Computed values

DFT-r2SCAN predicts that AlSi3C3N (space group No. 156) has a Debye mean of the sound speeds of 8.12 km/s, a highest sound speed in any direction of 12.69 km/s, a lowest sound speed in any direction of 6.64 km/s, an acoustic impedance of a polycrystal of 38.4 MRayl and a least lattice thermal conductivity at 300 K by Cahill's model of 1.71 W/(m K).
diffusion Monte Carlo on cohesion (with LDA's fixed nodes) predicts that B2O3 (space group No. 9) has a cohesive energy by diffusion Monte Carlo of 6.68 eV per atom. Experiment gives B2O3 (phase not stated) a cohesive energy of 6.467 eV per atom (heats of formation).
r2SCAN+rVV10 predicts that AuZn2Bi (space group P-3m1) has a volume of 20.0 Å³ per atom.
r2SCAN+DMFT at 600 K with a fixed double counting predicts that CrNi3 (space group No. 139) (double counting: fixed, bands: r2scan, kelvin: 600) has a magnetic ions' share of the states at the poorer edge of the gap by DMFT, taken as 0 if there is no gap or a wide band sets it of 0.00 %.
DFT-HSE06 predicts that orthorhombic BeSiN2 (space group No. 33) has a calculated least direct gap of 6.67 eV.
DFT-r2SCAN predicts that MgRu5 (space group No. 187) has a net moment of 0.00 μB per atom.
DFT-r2SCAN gives Cu2Ru2O5 (space group No. 2) a density of 6.95 g/cm³, a cohesive energy of 4.76 eV/atom and a states at Fermi level of 0.313 per eV per atom.
DFT-r2SCAN predicts that Au2GeMoO6 (space group P4/nmm) has a density of 7.09 g/cm³, an energy above competing phases of 272 meV/atom and a cohesive energy of 4.47 eV/atom.